First-principles data

Within DFT (r2SCAN), FeNiAl5 in Amm2 is found to have a volume of 13.7 Å³ per atom.
Within DFT (r2SCAN), ZrTa2N4 in Cmcm is found to have a density of 10.80 g/cm³, a cohesive energy of 7.27 eV/atom and a states at Fermi level of 0.43 per eV per atom.